First-principles data

Task: estimate the DD-RSH-CAM result for niobium-site lead (PbNb) in ζ-niobia (remark: a charge may not be stable; this method missed its lab check on levels).
Answer: ZPL energy for electron capture by the 0 charge state 3.01 eV, E_rel (e⁻ capture at q = 0) 1.56 eV, ⟨ħω⟩ (e⁻ capture, initial q = 0) 50 meV, lower bound on the HR factor for electron capture at charge 0 31.4, classical ΔEb for nonradiative electron capture at charge 0 0.34 eV and free-to-bound emission peak (radiative electron capture, initial q = 0) 1.45 eV

Task: estimate the harmonic transition-state theory on rev-vdW-DF2 result for the reaction Sc(Me-amd)3* → Sc(CH3NC(CH3)NCH2)(Me-amd)2* + H* on Al/Sc-terminated Al3Sc(111) precovered with 2.0 Me-amd per nm² (2.03 nm² cell, Me-amd: N,N'-dimethylacetamidinate) (remark: this method missed its lab check on clean surfaces' barriers; the layer rearranges into a higher form than its reference, and a lower one may exist; any barrier to entering the layer is left out; may be too fast, as any rise to the separated fragments isn't counted).
Answer: log10(sr) at 300 °C, with sr the reactive sticking coefficient without blocking by the layer -11.2

Q: What does PBE0-D3(BJ)//ωB97X-D3(BJ) give for the gas-phase protolysis Sc(MeCp)3 + HCOOH → Sc(HCOO)(MeCp)2 + MeCpH (MeCpH: 1-methylcyclopentadiene) (remark: the same calculation in ωB97M-V missed its lab check on transition metals' reaction enthalpies)?
A: The 298 K reaction enthalpy is -128.6 kJ mol⁻¹.

Q: What does PBEsol on HSE06 geometries give for gallium-site rhodium (RhGa) in indium gallium zinc oxide [P2/m, monoclinic] (Ga and Zn ordered in rows, charge 0, spin 1, about Cs symmetry, nucleus: Rh with 5 O at 2.01 to 2.05 Å, part of the defect and with the most spin) (remark: transition-metal guests' couplings missed their lab check; the orbital term is left out, and may be large)?
A: The A_iso(¹⁰³Rh) is 31.5 MHz and the anisotropic ¹⁰³Rh hyperfine constant b (A∥ = a + 2b) is 22.3 MHz.

Task: estimate the BEEF-vdW on rescaled rev-vdW-DF2 geometries result for inward diffusion of H at the Si-terminated PtSi(011) surface (axes b < a < c, the most weakly bound atom of an adsorbed layer of 10.1 H atoms/nm² (8 per cell), with the others left on the surface, from its most stable site up to 2.37 Å deep to that 2.37 to 4.73 Å deep) (remark: not checked against measurements).
Answer: overall energy barrier without zero-point correction 0.40 eV

Q: What does DFT (r2SCAN) give for an O atom (bonded to 1 In and 3 Zn; to 1 In, 1 Ga and 2 Zn without the defect; 3.96 Å from the defect) at an O vacancy (charge +2; the missing O was bonded to 1 Ga and 2 Zn; nearest metals Zn at 2.3 Å, Zn at 2.4 Å, Zn at 2.9 Å, Ga at 3.0 Å and Ga at 3.1 Å) in amorphous phase of In-Ga-Zn-O with 1:3:6 cation stoichiometry (remark: not checked against measurements; a learned potential made the glass; includes a lasting rearrangement of the glass; without the cell's charged background, about 0.2 eV higher per unit of positive charge; with the core hole its sign may differ)?
A: The initial-state contribution to the O 1s binding energy shift from the average over O atoms in the defect-free film is -0.40 eV and the O 1s binding energy shift in the initial-state approximation, relative to the same atom without the defect is 0.18 eV.

Q: What does HISS give for an O vacancy near the interface in Hf0.5Zr0.5O2/SiO2/Si(001) (in amorphous Hf0.5Zr0.5O2, 1.7 Å from the first SiO2/Hf0.5Zr0.5O2 interface (interface 2), site coordinated by 3 Hf) (remark: one site in one model; not converged with the cell's size; a lower structure may be missing; the same calculation in HSE06 missed its lab check)?
A: The disproportionation energy U_eff for 2 D^q → D^(q+1) + D^(q−1), q = +1 is -0.08 eV.

Q: What does DFT (r2SCAN) give for a Zn atom (with a share of the trapped electrons; neighbours O at 1.93, 2.02 and 2.17 Å; nearest metal Zn at 2.43 Å; 1.61 Å from the defect) at an O vacancy with one H 2.6 Å away (charge -1; as H on metal; the missing O was bonded to 4 Zn; the metals nearest to the vacant site are Zn at 1.5 Å, Zn at 1.6 Å, Zn at 1.8 Å, Zn at 2.1 Å and Zn at 3.5 Å) in amorphous Ga-Zn oxide (Ga:Zn = 1:2) (remark: a learned potential made the glass; metals trap two of the electrons, and in HSE06 such forms are almost never as stable as charge +1)?
A: The defect-induced increase in the s-electron population of the atom's sphere is 0.07.

Q: What does DD-PBE0 on HSE06 geometries give for germanium-site osmium (OsGe) in rutile germanium oxide [P42/mnm, tetragonal] (charge 0, spin 1, about D2h symmetry, nucleus: O with 3 Ge at 1.88 to 1.91 Å, 3.93 Å from the atom with the most spin, mean of 8 alike)?
A: The ¹⁷O A_iso is -1.27 MHz, the anisotropic ¹⁷O hyperfine coupling constant b (A∥ = a + 2b) is -0.37 MHz, the ¹⁷O quadrupolar coupling constant CQ is 7.99 MHz and the spin density integrated over the atom's Voronoi cell is 0.003 electrons.

Q: What does r2SCAN-D4/SMD//B3LYP-D4 give for wet-chemical Ge-Si bond oxidation in SiGe (GeH2(OH)-SiH3 cluster) by aqueous H2O2 containing NH3 (microsolvated by 3 additional waters, 1 M etchant with its components preassociated, oxidation via a stepwise route) (remark: this method missed its lab check; ωB97M-V's barriers for Ge and SiGe are far above those from measured etch rates)?
A: The ΔG‡ at 25 °C (maximum rise in G from the reactants or any prior minimum) is 44.7 kJ mol⁻¹ and the common logarithm of the transition-state theory (TST) rate per bond per second with 1 molar pre-associated etchant at 25 °C is 5.0.

Q: What does DD-PBE0 on HSE06 geometries give for Ge on Zr's site next to interstitial F in monoclinic ZrO2 [P21/c] (charge 0, spin 1/2, about C1 symmetry, nucleus: Zr with 8 O at 2.05 to 2.38 Å, 2.23 Å from the atom with the most spin) (remark: a lower, rearranged state exists; the isotropic part lacks core polarization)?
A: The axial hyperfine parameter b of ⁹¹Zr (defined by A∥ = a + 2b) is 0.39 MHz.

Q: What does DFT (r2SCAN) give for an O atom (bonded to 1 In and 2 Ga at 1.81 to 2.20 Å) in amorphous In-Ga oxide (In:Ga = 1:5) (defect-free, quenched sample 6) (remark: such values missed their lab check; a learned potential made the glass)?
A: The ¹⁷O C_Q is 5.35 MHz and the quadrupolar asymmetry parameter ηQ is 0.34.

Q: What does HSE06 on r2SCAN geometries give for an O atom (bonded to 1 In, 1 Ga and 1 Zn at 1.85 to 2.03 Å) in amorphous phase of In-Ga-Zn-O with 3:2:1 cation stoichiometry (pristine, quenched model 6) (remark: such values missed their lab check; a learned potential made the glass)?
A: The ¹⁷O C_Q is 5.83 MHz.

Q: What does RPBE//r2SCAN+rVV10 give for the reaction Br(g) → Br(surface) on Br adsorbed on clean Rh(111), coverage 5.4 nm⁻² (surface unit cell of 0.75 nm²) (remark: r2SCAN+rVV10 missed its lab check; r2SCAN+rVV10's magnetism here may be an artefact)?
A: The average ΔE of reaction over the coverage range from zero to the present coverage is -2.60 eV.

Q: What does hybrid DFT (HSE06) give for Ga replacing Si near the interface of SiO2 on the polar GaN surfaces (5.9 Å deep in a-SiO2 on Ga-face GaN (0001), interface 1, 4 O neighbours) (remark: one site in one model)?
A: The net spin magnetic moment in charge state 0 is 1 Bohr magnetons, the Ga–O bond length, the shortest bond of the Ga atom, in charge state 0 is 1.749 Å, the Q(Ga) from IAO analysis, charge state 0 is 1.27 e and the maximum on-site spin moment from Hirshfeld partitioning, on O, charge state 0 is 0.64 Bohr magnetons.

Q: What does HSE06 at r2SCAN's lattice give for a defect pair of oxygen-site fluorine and hafnium-site yttrium (FO–YHf) in zircon-type hafnium orthosilicate (charge 0, Cs symmetry, local vibrational mode: the only one, mainly a stretch of Si-F, in a phonon gap) (remark: its lab check passed, but had no case like this)?
A: The vibrational frequency in the harmonic approximation is 760 cm-1.

Task: estimate the PBEsol ΔSCF on r2SCAN+rVV10 geometries result for a C atom (in a molecule with no bond to the surface; bonded to 2 C and 2 Co) of intact adsorbed dicobalt hexacarbonyl tert-butylacetylene on hydroxylated α-Al2O3(0001) termination with 15.3 μ-OH/nm² (adsorbed at an areal density of 0.73/nm²) (remark: not checked against measurements).
Answer: core-level C 1s binding-energy shift (relative to C bonded to 2 C and 2 Co in gaseous CCTBA) -0.95 eV

Q: What does r2SCAN ΔSCF give for an In atom (with a share of the trapped electrons; neighbours O at 2.14, 2.15, 2.19 and 2.23 Å; nearest metal In at 2.87 Å; 2.23 Å from the defect) at an O vacancy (charge 0; the missing O was bonded to 3 In and 1 Zn; nearest metals In at 1.9 Å, In at 2.2 Å, Zn at 2.5 Å, In at 2.6 Å and Ga at 3.2 Å) in amorphous phase of In-Ga-Zn-O with 4:1:1 cation stoichiometry (remark: not checked against measurements; a learned potential made the glass)?
A: The In 3d chemical shift in binding energy, referenced to the average of all In sites in the defect-free film is -0.38 eV.

Task: estimate the BEEF-vdW on rev-vdW-DF2 geometries result for an ordered monolayer of the sulfonic acid C6H6O3S (R-SO3H → RSO3* + ½ H2, R = phenyl) on unfunctionalized TiN(100) (remark: this kind of calculation missed its lab check).
Answer: grafting density giving the lowest per-molecule energy (of 3.2, 3.74 and 4.48) 3.20 molecules/nm²

Task: estimate the harmonic transition-state theory on optB88-vdW//rev-vdW-DF2 result for decomposition of surface-bound BHOC(CH3)(CHC(CH3)(O)) to adsorbed acetylacetonate and adsorbed BH on iridium (100) (acac: acetylacetonate) (remark: the same calculation in rev-vdW-DF2 missed its lab check on barriers).
Answer: log10(kf/s⁻¹) at 200 °C 5.1, log10(kf/s⁻¹) at 300 °C 6.5, log10(kf/s⁻¹) at 400 °C 7.4 and log10(k_rev/s⁻¹) at 300 °C, per site at unit coverages 3.6

Task: estimate the PBE0-D3(BJ)/SMD//B3LYP-D4 result for the aqueous cleavage of the Si-N bond of Si(NHSiH3)2(NH2)-NHSiH3 (a cluster model of silicon nitride) by HO2⁻ (keeping its O-O bond) (3 further explicit waters, etchant at 1 mol/L, associative path) (remark: this method missed its lab check; ωB97M-V's Si-N barriers are far below those from measured etch rates).
Answer: ΔG‡ at 25 °C (maximum rise in G from the reactants or any prior minimum) 53.1 kJ mol⁻¹ and log₁₀(k_TST/s⁻¹) per bond (25 °C, [etchant] = 1 M) 3.5

Q: What does PW6B95-D3(BJ)//ωB97X-D3(BJ) give for the protolytic ligand substitution of SnCl4(g) with (CH3)2NNH2(g) that produces Sn(CH3N(CH3)NH)Cl3(g) and releases HCl(g) (remark: the same calculation in ωB97M-V missed its lab check on activation energies; the saddle lies below the separated products)?
A: The 298 K activation enthalpy for the singlet channel measured from the separated-reactant asymptote is 53.2 kJ mol⁻¹.

Task: estimate the r2SCAN+rVV10 result for wurtzite GaN with Ca on 4.17% of the cation sites and Sn on 4.17% of the cation sites (stress-free, one quasi-random Ga44Ca2Sn2N48 cell, lowest unconstrained path found for polarization reversal in 48 formula units) (remark: not checked against measurements).
Answer: polarization reversal barrier 108.8 meV per formula unit

Q: What does DFT (r2SCAN) give for an In atom (bonded to 6 O; 3.47 Å from the defect) at an O vacancy holding one H (charge -1; as H on metal; the missing O was bonded to 1 In and 2 Ga; nearest metals Ga at 2.0 Å, Ga at 2.2 Å, In at 2.3 Å, In at 2.8 Å and In at 3.5 Å) in non-crystalline In-Ga oxide of metal composition In:Ga = 1:1 (remark: such values missed their lab check, which had only other elements; a learned potential made the glass; metals trap two of the electrons, and in HSE06 such forms are almost never as stable as charge +1; includes a lasting rearrangement of the glass)?
A: The indium-115 quadrupolar coupling C_Q is -220 MHz and the quadrupolar asymmetry parameter ηQ is 0.87.

Task: estimate the harmonic transition-state theory on rev-vdW-DF2 result for the reaction Al(N(CH3)2)2(acac)* → Al(N(CH3)2)2* + acac* on Al/Cu-terminated θ-CuAl2(101) (acac: acetylacetonate) (remark: this method missed its lab check on barriers; the surface itself rearranges).
Answer: log10(kf/s⁻¹) at 200 °C 5.4, log10(kf/s⁻¹) at 300 °C 6.8, log10(kf/s⁻¹) at 400 °C 7.8, log10(k_rev/s⁻¹) at 300 °C, per site at unit coverages 10.2 and log10 of the reactive sticking coefficient at 300 °C 0.0

Task: estimate the PBE0-D3(BJ)/SMD//B3LYP-D4 result for the aqueous cleavage of the Si-N bond of Si(NH2)3-N(CH3)SiH3 (a cluster model of SiCN) by water (3 further explicit waters, in pure water, an alternative to the lowest path found, associative path) (remark: this method missed its lab check; ωB97M-V's Si-N barriers are far below those from measured etch rates).
Answer: ΔG‡ at 25 °C (maximum rise in G from the reactants or any prior minimum) 90.4 kJ mol⁻¹

Q: What does PBEsol (partly with r2SCAN force constants) + T-matrix and Boltzmann transport give for beryllium-site lanthanum (LaBe) in bromellite (beryllia) (defect charge +1, concentration 1e20 cm⁻³, carrier-phonon scattering not included) (remark: the same calculation in r2SCAN missed its lab check on dopants that give free carriers; the defect's scattering is probably a little low)?
A: The 300 K lattice thermal conductivity k⊥c is 115 W/m-K and the κL ∥ c at 300 K is 128 W/m-K.

Q: What does optB88-vdW//rev-vdW-DF2 give for AlH(CH3)2 on the Al-precovered (14.3 atoms nm⁻²), Al/Co-terminated CoAl(110) surface (0.91 nm² surface supercell) (remark: the same calculation in rev-vdW-DF2 missed its lab check on clean surfaces; it may split as it lands; an adsorbed state may be short-lived)?
A: The change in adsorption energy relative to the clean surface (positive = weaker binding) is 0.72 eV.

Task: estimate the PBE0-D3(BJ)/SMD//B3LYP-D4 with no outer waters result for the aqueous equilibrium [Cu(NO3)2(H2O)2]⁻ + NO3⁻ ⇌ [Cu(NO3)3]²⁻ + 2 H2O (ligand, in any protonation state: nitrate) (remark: the same calculation in ωB97M-V/SMD missed its lab check; the method's mean absolute error on like measurements is 10.0 log units).
Answer: decadic logarithm of the complexation constant at 25 °C -0.1

Q: What does DD-r2SCAN give for a defect pair of hafnium-site tantalum and a hydrogen interstitial defect (Ta_Hf–H_i) in hafnium zirconate [Pc, monoclinic] (total spin moment of 1 μB in the -1 charge state and 0 μB in the -2 charge state, with a metastable structure in the -1 charge state) (remark: a lower electronic state was found; such values missed their lab check)?
A: The ΔE_rel at q = -1, initial geometry q = -2 is 1.22 eV, the HR factor, q = -1, starting at the q = -2 geometry is 51, the effective vibrational quantum ħΩ at charge -1 along the generalized coordinate Q between charge states -1 and -2 is 20 meV, the ΔE_rel at q = -2, initial geometry q = -1 is 1.23 eV, the HR factor, q = -2, starting at the q = -1 geometry is 42 and the effective vibrational quantum ħΩ at charge -2 along the generalized coordinate Q between charge states -1 and -2 is 24 meV.

Task: estimate the PBE0-D3(BJ)/SMD//B3LYP-D4 with 12 explicit outer waters result for the ligand-exchange equilibrium [NbO(O2)2(H2O)2]⁻ + H2O2 ⇌ [Nb(O2)3(H2O)2]⁻ + H2O in water (ligand, in any protonation state: peroxide) (remark: not checked against measurements, and ωB97M-V/SMD's mean absolute error on binding constants is 2.5 log units).
Answer: base-10 logarithm of the equilibrium constant at 25 °C 2.3

Task: estimate the hybrid DFT (HSE06) result for a defect pair of hafnium-site titanium and hafnium-site zirconium (TiHf–ZrHf) in polar orthorhombic hafnium dioxide [Pca21, orthorhombic] (charge -1, spin 1/2, about C1 symmetry, nucleus: O with 3 Hf at 2.09 to 2.20 Å and 1 Ti at 2.18 Å, 2.18 Å from the atom with the most spin) (remark: the electron may be partly the host's own).
Answer: ¹⁷O A_iso 1.82 MHz, anisotropic ¹⁷O hyperfine coupling constant b (A∥ = a + 2b) -2.05 MHz, ¹⁷O quadrupolar coupling constant CQ -1.54 MHz, electric field gradient asymmetry parameter 0.49, spin density integrated over the atom's Voronoi cell 0.013 electrons and atomic p spin population ρp (PAW sphere) 0.001 electrons